We ran r²SCAN on La2Au4Ga3Al (P-4m2, tetragonal) and found that its theoretical Eg^SOC is 0.00 eV.

When Ca2MgCu3 (R-3m, rhombohedral) is calculated with r²SCAN, the ρλ along the worst axis is 12.6 ×10⁻¹⁶ Ω m².